Calculated properties

crystal	symmetry	case	theory	remark	result
monoclinic SnLiBr$_{3}$	P2$_{1}$/m	-	CHGNet 0.3.0 (machine-learned potential)	-	volume per atom 33.0 A^3/atom
rhombohedral ordered In$_{0.5}$Al$_{0.5}$P$_{0.5}$Sb$_{0.5}$	R3m	-	PBEsol	-	near-Fermi-level density of states (DOS, window half-width ≈ 0.2 eV) 0.077 states/eV per atom
trigonal Sn$_{2}$Sb$_{2}$Te$_{5}$	P-3m1	-	HSE06	-	calculated smallest valence-to-conduction band gap at the same k-point 0.479 eV
Mg3Ir2RuIn3	P-62m	-	PBEsol	-	elastic tensor component C$_{33}$ 142.2 GPa; elastic tensor component C$_{44}$ 25.42 GPa; isotropic Poisson ratio (VRH) 0.364; longitudinal wave velocity of the polycrystalline aggregate 4.170 km/s; transverse acoustic velocity v$_{T}$ in polycrystalline form 1.928 km/s; elastic-constant Debye temperature T$_{D}$ 250.2 K
hexagonal FeMn$_{5}$	P-62m	applied [11-20]–[1-100] shear of +2.25%	PBEsol	without LO-TO splitting	highest Γ-point phonon frequency 300 cm^-1
orthorhombic ordered Ba$_{0.5}$Ca$_{0.5}$	Pmmn	-	r²SCAN	-	formation energy from the elements 0.05 eV atom⁻¹
rhombohedral AlInZn$_{3}$SeS$_{5}$	R3	-	optB88-vdW	-	hole conductivity effective mass (directional harmonic mean) 0.757 m0; formation energy referenced to the R3 phases of Zn$_{3}$InAlSe$_{6}$ and Zn$_{3}$InAlS$_{6}$ 4.826 meV/atom
rhombohedral Ag$_{8}$SF$_{6}$	R-3	-	r²SCAN	-	formation energy from the elements -0.97 eV atom⁻¹
rhombohedral MoV$_{2}$TaO$_{6}$	R3	-	HSE06	doubtful	formation energy from the elements -2.52 eV atom⁻¹
tetragonal Al$_{2}$MgGeN$_{4}$	I-42m	-	G0W0+BSE	-	real part of the complex refractive index at 589 nm with excitonic effects 2.158
rhombohedral ordered Hg$_{0.25}$Zn$_{0.75}$S$_{0.75}$Se$_{0.25}$	R3m	-	r²SCAN	-	average electron effective mass 0.14 m0
B4 ZnO	-	biaxial ε$_{∥}$ = +2.4%, (10-10) plane	HSE06	-	lowest q = 0 optical phonon frequency ν$_{opt}$ (minus sign if imaginary) 97.92 cm^-1
GaAl4N2P3	I-4m2	-3.6% biaxial strain in the (001) plane	PBEsol	-	volume per atom 15.2 A^3/atom
tetragonal AlCs$_{2}$H$_{5}$	P4/mmm	-	PBEsol	-	calculated electronic band gap 2.20 eV
tetragonal ordered NiGa$_{0.5}$Al$_{0.5}$	P4/mmm	-	LDA	-	near-Fermi-level density of states (DOS, window half-width ≈ 0.2 eV) 0.423 states/eV per atom; avg. Fermi velocity v$_{F}$ 7.031 10⁵ m/s
trigonal ordered HgSi$_{0.25}$Ge$_{0.75}$Te	P3m1	-2.25% biaxial strain parallel to (0001), zero out-of-plane strain	r²SCAN	-	lowest q = 0 optical phonon frequency ν$_{opt}$ (minus sign if imaginary) 39.74 cm^-1
orthorhombic AuRb$_{4}$I$_{3}$	Cmmm	at p = 6 GPa	r2SCAN+D4	-	lowest q = 0 optical phonon frequency ν$_{opt}$ (minus sign if imaginary) -30.76 cm^-1; one-third of the trace of the high-frequency dielectric tensor 3.480; mean long-wavelength refractive index 1.865
AlInBP3	No. 156	at the lattice parameters of InAlBAs3	PBEsol	-	lowest q = 0 optical phonon frequency ν$_{opt}$ (minus sign if imaginary) 72.27 cm^-1
hexagonal Ti$_{2}$Ta$_{3}$CN$_{4}$	P-6m2	-	WC	-	calculated electronic band gap 0.00 eV
tetragonal ordered Ga$_{0.2}$Al$_{0.8}$N	I-4	-	LDA	doubtful: it includes the strain energy of another functional's geometry	formation energy from the elements -1.48 eV atom⁻¹
monoclinic BiLu$_{2}$AsO$_{8}$	C2	biaxial ε$_{∥}$ = -2.4%, (001) plane	r²SCAN	-	strain perpendicular to the (001) plane 2.121 %
cubic Mo$_{2}$Ti	Fd-3m	-	r²SCAN	-	ρ(300 K) 14.0 μΩ-cm
orthorhombic Co$_{2}$N	Pnnm	applied [010]–[100] shear of +5.4%	PET-OMat-S (machine-learned potential)	without LO-TO splitting	highest Γ-point phonon frequency 723 cm^-1
NdCuSi	P63/mmc	-	HSE06	-	calculated electronic band gap 0.00 eV